First-principles data

With transition-state theory on RPBE//r2SCAN+rVV10, we obtain for the reaction O-V(C5H5)* + H2O → O-V(OH)* + CpH (co-reactant's ligand exchange; following O-H* + VCp2 → O-V(C5H5)* + CpH; the grafted V is bonded to one O and one OH of the surface) on α-cristobalite SiO2(101) terminated by 4.9 non-geminal single silanol groups per nm² (surface supercell of 1.63 nm²) (remark: r2SCAN+rVV10 missed its lab check on barriers; a lower path may exist) a log10 r (r in s⁻¹ per free site), from the gas phase at 1 Torr and 100 °C of -9.9, a log10 r (r in s⁻¹ per free site), from the gas phase at 1 Torr and 200 °C of -7.5, a log10 r (r in s⁻¹ per free site), from the gas phase at 1 Torr and 300 °C of -6.0, a log10 r (r in s⁻¹ per free site), from the gas phase at 1 Torr and 400 °C of -4.9, a log10 of the rate constant in s⁻¹ from the adsorbed state at 100 °C of -2.8 and a log10 of the rate constant in s⁻¹ from the adsorbed state at 200 °C of 0.3.

With transition-state theory on rev-vdW-DF2//r2SCAN+rVV10, we obtain for the reaction AsH3(g) → AsH2* + H* (dissociative adsorption; AsH2 goes to the In atom and H to the P atom) at two top atoms that face each other across a trough (bare In and bare P) on bare (110) face of InP (simulation cell of area 1.47 nm²) (remark: r2SCAN+rVV10 missed its lab check on barriers) a log10 of the barrier-crossing rate in s⁻¹ per vacant site from the gas phase at 400 °C and 1 Torr of 4.6, a log10 of the barrier-crossing rate in s⁻¹ per vacant site from the gas phase at 550 °C and 1 Torr of 4.3, a log10 of the barrier-crossing rate in s⁻¹ per vacant site from the gas phase at 700 °C and 1 Torr of 4.1, a log10 of the rate constant (s⁻¹) for reaction from the adsorbed state at 400 °C of 10.7, a log10 of the rate constant (s⁻¹) for reaction from the adsorbed state at 550 °C of 11.0 and a log10 of the rate constant (s⁻¹) for reaction from the adsorbed state at 700 °C of 11.2.

Calculations on the ligand transfer Cl* + Hdmae → dmae* + HCl (dmae = 2-dimethylaminoethoxide), which hands dmae to a top Hf atom (originally bonded to 4 O and 3 Cl) on m-HfO2(-111) chlorinated to 9.2 Cl per nm² (cell area 1.31 nm²) with transition-state theory on r2SCAN+rVV10 (remark: this method missed its lab check on barriers; a lower path may exist; includes the strain of a crowded layer) yield a log10 r (r in s⁻¹ per free site) from the gas phase at 1 Torr, 150 °C of -6.9, a log10 r (r in s⁻¹ per free site) from the gas phase at 1 Torr, 250 °C of -5.6, a log10 r (r in s⁻¹ per free site) from the gas phase at 1 Torr, 350 °C of -4.8, a log10 of the rate constant (s⁻¹) from the adsorbed state at 150 °C of -1.4, a log10 of the rate constant (s⁻¹) from the adsorbed state at 250 °C of 1.3 and a log10 of the rate constant (s⁻¹) from the adsorbed state at 350 °C of 3.2.

With transition-state theory on r2SCAN+rVV10, we obtain for the etch step (*Si)2(*SiBr)SiBr + HF(g) → (*Si)2SiBrF + *SiHBr (HF breaking the Si-Si dimer bond) on Si(100)-(2×1):Br with one Br per dimer atom (in-plane cell area of 1.18 nm²) (remark: this method missed its lab check on barriers) a log₁₀ of the barrier-crossing rate (s⁻¹ per free site) from the gas phase at 25 °C and 1 Torr of -24.7, a log₁₀ of the barrier-crossing rate (s⁻¹ per free site) from the gas phase at 250 °C and 1 Torr of -12.8, a log₁₀ of the barrier-crossing rate (s⁻¹ per free site) from the gas phase at 600 °C and 1 Torr of -6.4, a log10 of the rate constant in s⁻¹ for reaction from the adsorbed state at 25 °C of -18.6 and a log10 of the rate constant in s⁻¹ for reaction from the adsorbed state at 250 °C of -5.1.

Calculations on the reaction PH3(g) + CH3* → PH2* + CH4(g) (exchange with a surface group; the molecule's H atom bonds to the surface group's C atom, and the rest of the molecule stays on the surface) at a surface Ga atom at the trench's edge on otherwise pristine GaAs(001)-(2×4)β2 (with an H-terminated As neighbour, 2.55 nm² supercell) with transition-state theory on rev-vdW-DF2//r2SCAN+rVV10 (remark: not checked against measurements) yield a log10 r (r in s⁻¹ per free site), from the gas phase at 1 Torr and 400 °C of -3.2, a log10 r (r in s⁻¹ per free site), from the gas phase at 1 Torr and 550 °C of -2.2, a log10 r (r in s⁻¹ per free site), from the gas phase at 1 Torr and 700 °C of -1.5, a log10 of the rate constant in s⁻¹ from the adsorbed state at 400 °C of 3.2, a log10 of the rate constant in s⁻¹ from the adsorbed state at 550 °C of 4.9 and a log10 of the rate constant in s⁻¹ from the adsorbed state at 700 °C of 6.0.

With transition-state theory on HSE06-D3(BJ)//r2SCAN+rVV10, we obtain for the reaction NH3(g) + H* → NH2* + H2(g) (exchange with a surface group; the molecule's H atom bonds to the surface group's H atom, and the rest of the molecule stays on the surface) at a surface In atom on otherwise clean InN(10-10) (1.61 nm² cell) (remark: not checked against measurements; a lower path may exist) a log10 r (r in s⁻¹ per free site), from the gas phase at 1 Torr and 550 °C of 1.3, a log10 r (r in s⁻¹ per free site), from the gas phase at 1 Torr and 700 °C of 1.6, a log10 of the rate constant in s⁻¹ from the adsorbed state at 400 °C of 0.8, a log10 of the rate constant in s⁻¹ from the adsorbed state at 550 °C of 3.2 and a log10 of the rate constant in s⁻¹ from the adsorbed state at 700 °C of 4.8.

With transition-state theory on RPBE//r2SCAN+rVV10, we obtain for the etch step (*C)2(*CH)CH + HF(g) → (*C)2(*CH)CF + H2(g) (HF replacing H) on diamond(100)-(2×1):H, one H per dimer carbon atom (in-plane cell area of 1.01 nm²) (remark: r2SCAN+rVV10 missed its lab check on barriers) a log₁₀ of the barrier-crossing rate (s⁻¹ per free site) from the gas phase at 25 °C and 1 Torr of -58.7, a log₁₀ of the barrier-crossing rate (s⁻¹ per free site) from the gas phase at 250 °C and 1 Torr of -31.9 and a log₁₀ of the barrier-crossing rate (s⁻¹ per free site) from the gas phase at 600 °C and 1 Torr of -17.4.

With transition-state theory on ωB97M-V//r2SCAN+rVV10, we obtain for the reaction NH3(g) + CH3* → NH2* + CH4(g) (exchange with a surface group; the molecule's H atom bonds to the surface group's C atom, and the rest of the molecule stays on the surface) at a surface Al atom next to Ga on H/GaN(0001), with the reaction site excluded from the H coverage (three-quarters of the surface atoms H-terminated, an adjacent Ga among them, A = 1.05 nm² per cell) (remark: not checked against measurements) a log10 r (r in s⁻¹ per free site), from the gas phase at 1 Torr and 900 °C of 4.6, a log10 r (r in s⁻¹ per free site), from the gas phase at 1 Torr and 1100 °C of 4.3, a log10 of the rate constant in s⁻¹ from the adsorbed state at 700 °C of 6.3, a log10 of the rate constant in s⁻¹ from the adsorbed state at 900 °C of 7.5 and a log10 of the rate constant in s⁻¹ from the adsorbed state at 1100 °C of 8.3.

Calculations on the reaction N-H* + ZnMe2 → N-ZnMe* + CH4 (first ligand exchange) on NH2/NH-terminated β-Si3N4(0001) (6.0 and 6.0 nm⁻², respectively) (simulation cell of area 1.50 nm²) with transition-state theory on HSE06-D3(BJ)//r2SCAN+rVV10 with a ωB97M-V cluster correction (remark: r2SCAN+rVV10 missed its lab check on barriers) yield a log10 of the barrier-crossing rate in s⁻¹ per vacant site from the gas phase at 100 °C and 1 Torr of -10.0, a log10 of the barrier-crossing rate in s⁻¹ per vacant site from the gas phase at 200 °C and 1 Torr of -7.6, a log10 of the barrier-crossing rate in s⁻¹ per vacant site from the gas phase at 300 °C and 1 Torr of -6.1, a log10 of the barrier-crossing rate in s⁻¹ per vacant site from the gas phase at 400 °C and 1 Torr of -5.0, a log10 of the rate constant (s⁻¹) for reaction from the adsorbed state at 100 °C of -6.2 and a log10 of the rate constant (s⁻¹) for reaction from the adsorbed state at 200 °C of -2.3.

With transition-state theory on ωB97M-V//r2SCAN+rVV10, we obtain for the reaction OH* + MeOH → OMe* + H2O (surface group's replacement) on hydroxylated anatase TiO2(001), with 4.7 terminal OH per nm² (1.28 nm² cell) (remark: not checked against measurements; the products lie above the transition state) a log10 r (r in s⁻¹ per free site), from the gas phase at 1 Torr and 200 °C of 4.3, a log10 r (r in s⁻¹ per free site), from the gas phase at 1 Torr and 300 °C of 3.8, a log10 r (r in s⁻¹ per free site), from the gas phase at 1 Torr and 400 °C of 3.5, a log10 of the rate constant in s⁻¹ from the adsorbed state at 100 °C of 7.9, a log10 of the rate constant in s⁻¹ from the adsorbed state at 200 °C of 9.0 and a log10 of the rate constant in s⁻¹ from the adsorbed state at 300 °C of 9.6.

With transition-state theory on r2SCAN+rVV10, we obtain for the reaction H(g) + NH2* → NH* + H2(g) (abstraction by a radical) at a surface Si atom on otherwise hydrogen-covered 4H-SiC(0001) (with an H-terminated Si neighbour, 0.98 nm² supercell) (remark: this method missed its lab check on barriers) a log10 r (r in s⁻¹ per free site), from the gas phase at 1 Torr and 1100 °C of 3.3, a log10 r (r in s⁻¹ per free site), from the gas phase at 1 Torr and 1350 °C of 3.6 and a log10 r (r in s⁻¹ per free site), from the gas phase at 1 Torr and 1600 °C of 3.8.

Calculations on the etch step (*Ge)Si(OH)3 + HF(g) → *GeH + SiF(OH)3(g) (HF breaking the last Si-Ge back bond) on Ge(111) surface with each topmost Ge atom bonded to one H atom (in-plane cell area of 1.25 nm²) with transition-state theory on RPBE//r2SCAN+rVV10 (remark: r2SCAN+rVV10 missed its lab check on barriers) yield a log₁₀ of the barrier-crossing rate (s⁻¹ per free site) from the gas phase at 25 °C and 1 Torr of -20.2, a log₁₀ of the barrier-crossing rate (s⁻¹ per free site) from the gas phase at 250 °C and 1 Torr of -10.8, a log₁₀ of the barrier-crossing rate (s⁻¹ per free site) from the gas phase at 600 °C and 1 Torr of -5.7, a log10 of the rate constant in s⁻¹ for reaction from the adsorbed state at 25 °C of -13.1 and a log10 of the rate constant in s⁻¹ for reaction from the adsorbed state at 250 °C of -2.3.

Calculations on the ligand transfer F* + AlCl(CH3)2 → CH3* + AlFCl(CH3), which hands CH3 to a top Zr atom (originally bonded to 6 F) on β-ZrF4(-111) surface (cell area 1.80 nm²) with transition-state theory on HSE06-D3(BJ)//r2SCAN+rVV10 (remark: r2SCAN+rVV10 missed its lab check on barriers; a higher saddle may lie on the way; a lower path may exist; the barrier may be largely the molecule's release from another site; the products lie above the transition state) yield a log10 r (r in s⁻¹ per free site) from the gas phase at 1 Torr, 350 °C of 3.8, a log10 of the rate constant (s⁻¹) from the adsorbed state at 150 °C of 5.2, a log10 of the rate constant (s⁻¹) from the adsorbed state at 250 °C of 6.4 and a log10 of the rate constant (s⁻¹) from the adsorbed state at 350 °C of 7.2.

Calculations on the reaction H2(g) + CH3* → H* + CH4(g) (exchange with a surface group; the molecule's H atom bonds to the surface group's C atom, and the rest of the molecule stays on the surface) at a surface In atom on otherwise bare InAs(110) (with an H-terminated As neighbour, 1.57 nm² supercell) with transition-state theory on rev-vdW-DF2//r2SCAN+rVV10 (remark: not checked against measurements) yield a log10 r (r in s⁻¹ per free site), from the gas phase at 1 Torr and 400 °C of -5.8, a log10 r (r in s⁻¹ per free site), from the gas phase at 1 Torr and 550 °C of -4.2 and a log10 r (r in s⁻¹ per free site), from the gas phase at 1 Torr and 700 °C of -3.0.

Calculations on the ligand transfer F* + HI → I* + HF, which hands I to a top Hf atom (originally bonded to 6 F) on a-HfF4 (cell area 1.39 nm²) with transition-state theory on r2SCAN+rVV10 (remark: this method missed its lab check on barriers; one site of one small amorphous model; the products lie above the transition state) yield a log10 r (r in s⁻¹ per free site) from the gas phase at 1 Torr, 150 °C of 1.3, a log10 r (r in s⁻¹ per free site) from the gas phase at 1 Torr, 250 °C of 1.4, a log10 r (r in s⁻¹ per free site) from the gas phase at 1 Torr, 350 °C of 1.6, a log10 of the rate constant (s⁻¹) from the adsorbed state at 150 °C of 6.6, a log10 of the rate constant (s⁻¹) from the adsorbed state at 250 °C of 7.8 and a log10 of the rate constant (s⁻¹) from the adsorbed state at 350 °C of 8.5.

Calculations on the etch step H2O2(g) → H2O (near the surface, with no covalent bond to it) + O (on a further Ge and its neighbour Si), with the surface's Ge-Si parted (the first reaction of H2O2 near the Si-Si back bond of (*GeH)(*Si)2SiH) on H/Si0.5Ge0.5(100)-(2×1) at a coverage of one H on each dimer atom (near the site: one Si that starts bonded to Si at 2.35, Ge at 2.38, Ge at 2.40 and Ge at 2.41 Å, 1.22 nm² cell) with transition-state theory on rev-vdW-DF2//r2SCAN+rVV10 (remark: r2SCAN+rVV10 missed its lab check on barriers; a structure isn't fully relaxed; another bond may react more easily; one random arrangement of the alloy) yield a log₁₀ of the barrier-crossing rate (s⁻¹ per free site) from the gas phase at 25 °C and 1 Torr of 0.3, a log₁₀ of the barrier-crossing rate (s⁻¹ per free site) from the gas phase at 250 °C and 1 Torr of 1.4, a log₁₀ of the barrier-crossing rate (s⁻¹ per free site) from the gas phase at 600 °C and 1 Torr of 2.1, a log10 of the rate constant in s⁻¹ for reaction from the adsorbed state at 25 °C of 5.7, a log10 of the rate constant in s⁻¹ for reaction from the adsorbed state at 250 °C of 8.5 and a log10 of the rate constant in s⁻¹ for reaction from the adsorbed state at 600 °C of 10.0.